A (100) film of Ba2Cu2O3 (about 13 Å thick (on the ordered crystal's own axes), with Sr for the outermost Ba) was studied in HISS, where its calculated Eg equals 3.72 eV.